First-principles data

Rh3FeMn2Zr6 in Cmmm by PBEsol+DMFT => maximum PM-phase persistent d-shell moment 0.556 μ_B, largest instantaneous d-shell moment m_inst 1.829 μ_B, effective mass enhancement 1.342
ZrTiCN in R3m by PBEsol+DMFT => maximum PM-phase persistent d-shell moment 0.056 μ_B, largest instantaneous d-shell moment m_inst 1.472 μ_B, effective mass enhancement 1.078
Co5Nb in Cmmm by PBEsol+DMFT => maximum PM-phase persistent d-shell moment 0.578 μ_B, largest instantaneous d-shell moment m_inst 1.738 μ_B, effective mass enhancement 1.859
TiTeH2 in Cm by PBEsol+DMFT => maximum PM-phase persistent d-shell moment 0.093 μ_B, largest instantaneous d-shell moment m_inst 1.597 μ_B, effective mass enhancement 1.141
SnGaMn in I4mm, +1% (001) biaxial strain by PBEsol+DMFT => maximum PM-phase persistent d-shell moment 3.153 μ_B, largest instantaneous d-shell moment m_inst 3.385 μ_B
CuNiSr2Sb2 in P-6m2, -2.4% (0001) biaxial strain by PBEsol+DMFT => maximum PM-phase persistent d-shell moment 0.197 μ_B, largest instantaneous d-shell moment m_inst 0.920 μ_B, effective mass enhancement 1.443
MnAg2AuS4 in I-42m, +1% biaxial strain in the (001) plane by PBEsol+DMFT => maximum PM-phase persistent d-shell moment 2.815 μ_B, largest instantaneous d-shell moment m_inst 3.217 μ_B
HfZr2TiN2 in Amm2 by PBEsol+DMFT => maximum PM-phase persistent d-shell moment 0.084 μ_B, largest instantaneous d-shell moment m_inst 1.500 μ_B, effective mass enhancement 1.055
SnIn2Rh2 in P-3m1 by PBEsol+DMFT => maximum PM-phase persistent d-shell moment 0.045 μ_B, largest instantaneous d-shell moment m_inst 1.133 μ_B, effective mass enhancement 1.077
Cu3Ti2Ca in P4/mmm, at the lattice parameters of CaTi2Ir3 by PBEsol+DMFT => maximum PM-phase persistent d-shell moment 0.472 μ_B, largest instantaneous d-shell moment m_inst 1.726 μ_B, effective mass enhancement 1.397
L10 iron platinum, at the lattice parameters of RuPt by PBEsol+DMFT => maximum PM-phase persistent d-shell moment 2.730 μ_B, largest instantaneous d-shell moment m_inst 2.914 μ_B
NiTi3 in P4/mmm by PBEsol+DMFT => maximum PM-phase persistent d-shell moment 0.166 μ_B, largest instantaneous d-shell moment m_inst 1.671 μ_B, effective mass enhancement 1.226
WTiS2Te2 in P-6m2, -1% uniaxial deformation along [11-20] by PBEsol+DMFT => maximum PM-phase persistent d-shell moment 0.148 μ_B, largest instantaneous d-shell moment m_inst 1.452 μ_B, effective mass enhancement 1.096
Ni4Ti in I4/m by PBEsol+DMFT => maximum PM-phase persistent d-shell moment 0.131 μ_B, largest instantaneous d-shell moment m_inst 1.618 μ_B, effective mass enhancement 1.494
β-moly disilicide in P6222, -2.4% (10-10) biaxial strain by PBEsol+DMFT => maximum PM-phase persistent d-shell moment 0.068 μ_B, largest instantaneous d-shell moment m_inst 1.666 μ_B
HfNbPtS6 in P3m1 by PBEsol+DMFT => maximum PM-phase persistent d-shell moment 0.230 μ_B, largest instantaneous d-shell moment m_inst 1.684 μ_B, effective mass enhancement 1.165